AlNi2Pt6 (C2/m, #12) by r2SCAN -> total magnetic moment per atom 0.3 Bohr magnetons per atom
Br4Cd2I4PbSn (P-1, #2) by rVV10 (remark: doubtful: it relaxed to a cell whose proportions differ from the given one's by over 8%) -> bulk modulus B0 19 GPa
Ti2Ga3 (P4/m), (100) surface, 15.5 Å film by r²SCAN+SOC -> WF 4.2 eV
BrCl3H2LiRb (P1, #1) by HSE06 -> volume 26 Å³/atom
Mg2Pd5Al (Pbam), (100) surface, 8.1 Å film by vdW-DF2 (remark: doubtful: it includes the strain energy of another functional's geometry) -> surface energy γ 1.1 J m⁻²
BeAg2SnTe4 (I-42m), (100) surface, 15.1 Å film by PBEsol -> electron affinity 4.6 eV
Pb5S3Se2 (C2/m, #12) by HSE06 -> minimum distance between any two atoms 2.976 Å
S5SeSr6 (C2/m, #12) by HSE06 -> volume 28 Å³/atom
F6KNaTi (P312, #149), neutral titanium self-interstitial (Ti_i), 27-atom cell by r2SCAN -> largest atomic shift in the host crystal 3.265 Å
MgS3Zn2 (I-4m2, #119), neutral missing magnesium atom (VMg), 30-atom cell by r2SCAN -> mean outward displacement of first-shell atoms from the defect site -0.093 Å, largest atomic shift in the host crystal 0.139 Å
BiF6Ni (R-3, #148), manganese at the nickel position (MnNi), 1 in 4 by r2SCAN (remark: doubtful) -> net μ_spin per cell 7.487 μ_B, largest local spin magnetic moment μ_spin 2.586 μ_B
AuLuSi (P-6m2, #187), (11-20) surface plane, 4.3 Å film by r2SCAN -> calculated energy gap 0.0 eV
PtAu2Zn (I-4m2), neutral Pt-on-Au antisite (site 2 of 2), 32-atom cell by r2SCAN -> D(E) averaged from about 0.4 eV below to about 0.4 eV above EF 0.267 states/eV per atom
AgAlMg2Se4 (I-42m, #121), (100) surface plane, 14.9 Å film by r2SCAN -> surface energy γ 0.8 J m⁻²
PdTa2Ti5 (Fmm2, #42), neutral missing tantalum atom (VTa), 32-atom cell, from the pure elements by r²SCAN+D3(BJ) -> E_f 1.7 eV
LaO2SbY (I4mm, #107), (100) surface plane, 3.9 Å film by r2SCAN -> calculated energy gap 0.0 eV